DFT results

## a shorted capacitor of polar (Pca21) ZrO2 (001) between Ti-ended TiN(111) electrodes, 8 cation planes thick, rock-salt TiN strained to fit the film, abrupt single-domain model, polarization counted from cubic fluorite, with 1 O added for each outermost cation at its top interface, polarized away from the top interface
r2SCAN+rVV10 results
remark: not checked against measurements; a band edge is near the Fermi level in r2SCAN+rVV10, so carriers may spill into the film in the reference capacitor; electrons in the film probably pin an interface's barrier in the reference capacitor
ΔΦBn (top interface, vs. stoichiometric interface): 0.48 eV

## short-circuited TaN(111)/Pca2_1-Hf0.5Zr0.5O2(001)/TaN(111) heterostructure with each electrode terminated by its Ta plane, N = 8 cation planes, ordered alloy, strained rock-salt TaN fitted to the film, atomically sharp single-domain model, polarization referenced to cubic fluorite, 1/2 O removed for every outermost cation at the top interface, polarization directed toward the top interface
LDA on r2SCAN+rVV10 geometries results
remark: not checked against measurements; an electrode reconstructed; an electrode reconstructed in the reference capacitor
ΔΦBn (top interface, vs. stoichiometric interface): -1.11 eV

## short-circuited TiN(111)/Pca2_1-Hf0.5Zr0.5O2(001)/TiN(111) heterostructure with each electrode terminated by its Ti plane, 8 cation planes thick, ordered alloy, rock-salt TiN strained to fit the film, abrupt single-domain model, polarization counted from cubic fluorite, with Ta in place of all the outermost cations and 1/2 O added for each outermost cation at its top interface, polarized away from the top interface
r2SCAN+rVV10 results
remark: not checked against measurements; the film became distorted at an interface; the reference film became distorted at an interface
ΔΦBn (top interface, vs. stoichiometric interface): 0.38 eV

## MFM capacitor at V = 0 (film: Pca21 HfO2 (111), both electrodes: Ru (0001)), 6 cation planes thick, hcp Ru strained to fit the film, abrupt single-domain model, polarization counted from cubic fluorite, with 1 O added for each outermost cation at its top interface, polarized toward the top interface
RPBE on r2SCAN+rVV10 geometries results
remark: not checked against measurements
ΔΦBn (top interface, vs. stoichiometric interface): 0.68 eV

## tetragonal PbTiO3(001) thin film (space group P4mm) with platinum (001) top and bottom electrodes shorted together, 17 cation layers with TiO2 termination, fcc Pt coherently strained to the film in-plane, ideal abrupt interfaces, single domain, full Al substitution of the outermost cation plane at the top interface, polarization directed away from the bottom interface
TASK on r2SCAN+rVV10 geometries results
remark: not checked against measurements; carriers spilled into the film in r2SCAN+rVV10, so barriers and fields reflect a pinned band edge, not the interface
ΔΦBn (top interface, vs. stoichiometric interface): -0.58 eV

## MFM capacitor at V = 0 (film: Pca21 ZrO2 (001), both electrodes: Mo (110)), 8 cation planes thick, bcc Mo strained to fit the film, abrupt single-domain model, polarization counted from cubic fluorite, with 1/2 F added for each outermost cation at its top interface, polarized away from the top interface
LDA on r2SCAN+rVV10 geometries results
remark: not checked against measurements
ΔΦBn (top interface, vs. stoichiometric interface): 0.04 eV

## MFM capacitor at V = 0 (film: Pca21 Hf0.5Zr0.5O2 (001), both electrodes: Mo (110)), 8 cation planes thick, ordered alloy, bcc Mo strained to fit the film, abrupt single-domain model, polarization counted from cubic fluorite, with Hf in place of all the outermost cations at its top interface, polarized away from the top interface
LDA on r2SCAN+rVV10 geometries results
remark: not checked against measurements
ΔΦBn (top interface, vs. stoichiometric interface): -0.03 eV